DFT results

rhombohedral NiCo2Sc4 (space group R-3m) was studied in r2SCAN meta-GGA, where its mean Sc Bader volume equals 12.2 Å^3, its mean Co Bader volume equals 25.7 Å^3 and its mean Ni Bader volume equals 19.3 Å^3.
La2CuGe6 (space group Amm2) was studied in r2SCAN meta-GGA, where its mean La Bader volume equals 22.1 Å^3, its mean Cu Bader volume equals 14.2 Å^3 and its mean Ge Bader volume equals 22.5 Å^3.
monoclinic NpF4 (space group C2/c) was studied in r²SCAN+U, where its mean Np Bader volume equals 15.3 Å^3 and its mean F Bader volume equals 14.5 Å^3.
Within r2SCAN meta-GGA, tetragonal InAu2AgSr (space group I-4m2) is found to have a mean Sr Bader volume of 19.5 Å^3, a mean Ag Bader volume of 21.4 Å^3, a mean Au Bader volume of 28.0 Å^3 and a mean In Bader volume of 21.6 Å^3.
triclinic PuLi2NaCl8 (space group P-1) was studied in r²SCAN+U, where its mean Na Bader volume equals 9.8 Å^3, its mean Li Bader volume equals 3.8 Å^3, its mean Pu Bader volume equals 16.8 Å^3 and its mean Cl Bader volume equals 35.4 Å^3.
monoclinic Cd2MgBr6 (space group C2/m) was studied in r²SCAN+rVV10, where its mean Mg Bader volume equals 6.0 Å^3, its mean Cd Bader volume equals 16.7 Å^3 and its mean Br Bader volume equals 35.4 Å^3.
Y2Ir3PtSi4 (space group P-4m2) was studied in r2SCAN meta-GGA, where its mean Y Bader volume equals 14.3 Å^3, its mean Ir Bader volume equals 24.4 Å^3, its mean Pt Bader volume equals 21.5 Å^3 and its mean Si Bader volume equals 10.8 Å^3.
Within r2SCAN meta-GGA, monoclinic NiBa5 (space group Cm) is found to have a mean Ba Bader volume of 55.1 Å^3 and a mean Ni Bader volume of 42.5 Å^3.
Within r²SCAN+rVV10, orthorhombic CuGdSrTe2S (space group Cmcm) is found to have a mean Sr Bader volume of 19.6 Å^3, a mean Gd Bader volume of 17.3 Å^3, a mean Cu Bader volume of 15.1 Å^3, a mean Te Bader volume of 39.6 Å^3 and a mean S Bader volume of 27.1 Å^3.
Within r2SCAN meta-GGA, YPd4Au8 (space group I4/mmm) is found to have a mean Y Bader volume of 15.6 Å^3, a mean Pd Bader volume of 15.3 Å^3 and a mean Au Bader volume of 19.8 Å^3.
monoclinic ThK2Cl6 (space group P2_1/c) was studied in r²SCAN+rVV10, where its mean K Bader volume equals 21.4 Å^3, its mean Th Bader volume equals 19.8 Å^3 and its mean Cl Bader volume equals 35.8 Å^3.
monoclinic NbLiKBr6 (space group C2/c) was studied in r²SCAN+rVV10, where its mean K Bader volume equals 21.9 Å^3, its mean Li Bader volume equals 3.8 Å^3, its mean Nb Bader volume equals 13.4 Å^3 and its mean Br Bader volume equals 39.6 Å^3.